DFT results

Formula; Symmetry; System; Method; Remark; Result
SnMg₂GeP₄; I4̄, No. 82; tin antisite on the germanium site (Sn_Ge), at the allowed chemical potentials that minimize its formation energy; r²SCAN with HSE06 band edges; -; formation energy E_f of the defect with charge 0 for a Fermi level at the top of the valence band 0.03 eV
AgCaGe₂O₆(010) slab; C2/c, No. 15; 2 O termination above Ag; DFT (r2SCAN); -; "occupied surface-state energy relative to the VBM 0.13 eV; average surface stress (f_xx + f_yy)/2 (positive in tension) 0.6 N/m"
α-quartz SiO2; P3221; Al on Si's site next to B on Si's site; hybrid DFT (HSE06); -; "magnetic moment (q = -1) 1 Bohr magnetons; magnetic moment (q = -2) 0 Bohr magnetons"
bixbyite scandium oxide; -; scandium-vacancy-assisted migration of scandium-site tin, q = -2; DFT (r2SCAN); -; "E_mig for 3D diffusion 2.79 eV; highest TS energy among impurity hops 2.79 eV"
Pt₃Rb₂S₄; Fmmm, No. 69; chlorine at the sulfur position (Cl_S); r²SCAN+rVV10 with HSE06 band edges; -; "transition level ε(+/0) measured from the VBM 1.22 eV; transition level ε(+/0) measured down from the CBM 1.15 eV; transition level ε(0/-) measured from the VBM 1.36 eV; transition level ε(0/-) measured down from the CBM 1.01 eV"
calcium indium sulfide; Cccm, No. 66; indium vacancy (V_In); r²SCAN with HSE06 band edges; -; emission FWHM at 300 K for electron capture in charge state -2 0.44 eV
α-BaZn2As2; Pnma; Li on Zn's site, site 4c at 0.1 0.25 0.05; hybrid DFT (HSE06); -; "transition level ε(0/-) measured from the VBM 0.00 eV; transition level ε(0/-) measured down from the CBM 0.78 eV"
Ba₄Sb₆O₁₉; I23, No. 197; antimony vacancy (V_Sb), at the allowed chemical potentials that minimize its formation energy; r²SCAN with HSE06 band edges; -; formation energy for E_F in the middle of the band gap 7.52 eV
SnPdY(101̄0) slab; P6̄2m, No. 189; a half layer of SnPdY termination above Sn; DFT (r2SCAN); -; "displacement of surface palladium atoms away from the middle of the slab -0.24 Å; displacement of surface yttrium atoms away from the middle of the slab -0.26 Å; displacement of surface tin atoms away from the middle of the slab 0.16 Å"
Ca3ZrSi2O9; P21/c; F on O's site, site 4e at 0.34 0.61 0.02, in the growth that favours it most; r²SCAN with HSE06 band edges; -; formation energy for E_F in the middle of the band gap -0.60 eV
sodium hexafluoroscandate(001) slab; P2₁/c, No. 14; NaF termination above F, from the bulk band edges; DFT (r2SCAN); -; valence band maximum below the vacuum level 8.16 eV
MgAg₂SiTe₄; I4̄2m, No. 121; magnesium antisite on the silver site (Mg_Ag); hybrid DFT (HSE06); -; "transition level ε(+/0) measured from the VBM 1.40 eV; transition level ε(+/0) measured down from the CBM 0.03 eV"
SnTiBa₂O₆; Fm3̄m, No. 225; aluminum at the tin position (Al_Sn); hybrid DFT (HSE06); -; "transition level ε(2+/+) measured from the VBM 0.28 eV; transition level ε(2+/+) measured down from the CBM 4.20 eV; transition level ε(+/-) measured from the VBM 1.04 eV; transition level ε(+/-) measured down from the CBM 3.45 eV"
RhNiF₆(011̄2) slab; R3̄, No. 148; a half layer of F termination above 2 F and NiRh, from the bulk band edges; hybrid DFT (HSE06); -; EA 7.83 eV
LaSbS(100) slab; P4/nmm, No. 129; LaSbS termination above LaSbS; r²SCAN+rVV10; -; surface energy per unit area 0.95 J/m^2
AlGaBaSe₄(100) slab; P4/nbm, No. 125; 2 Se termination above BaGaAl; r²SCAN+rVV10; -; theoretical surface electronic gap 2.36 eV
GaCsSe₃; P2₁/c, No. 14; hydrogen in an interstitial position (Hᵢ), at the allowed chemical potentials that minimize its formation energy; r²SCAN+rVV10 with HSE06 band edges; -; formation energy for E_F in the middle of the band gap 1.10 eV
Tl₅Te₂Cl(001) slab; I4/mcm, No. 140; a half layer of Cl termination above 2 Tl, from the bulk band edges; r²SCAN+rVV10; -; EA 3.85 eV
AgSrSF; P4/nmm, No. 129; -; r²SCAN with HSE06 band edges; The perfect crystal gains by a distortion that a defect or a carrier set off in another calculation, so it is probably unstable at 0 K, and these numbers are for the undistorted form; n-type doping limit (E_CBM − E_F) 1.12 eV
SrB2O4; Pbcn; N on O's site, site 8d at 0.21 0.35 0.15; hybrid DFT (HSE06); -; "transition level ε(+/0) measured from the VBM 0.80 eV; transition level ε(+/0) measured down from the CBM 6.03 eV; transition level ε(0/-) measured from the VBM 2.94 eV; transition level ε(0/-) measured down from the CBM 3.89 eV"
SnZn₂SiAs₄; I4̄, No. 82; small electron polaron; DFT (r2SCAN); no self-trapped carrier was found; stabilisation energy of the self-trapped state 0.00 eV
InGeSe; R-3m; In vacancy; hybrid DFT (HSE06); further charges may be stable; "transition level ε(0/-) measured from the VBM 0.02 eV; transition level ε(0/-) measured down from the CBM 0.72 eV"
InAl2As3; Cc; (101) surface, ending in As over InAl2As, from the bulk band edges; hybrid DFT (HSE06); -; valence band maximum below the vacuum level 5.58 eV
In₂Cu₂Te₃S; C2, No. 5; neutral copper vacancy (V_Cu), Cu-rich growth conditions; r²SCAN+rVV10; -; formation energy E_f 0.24 eV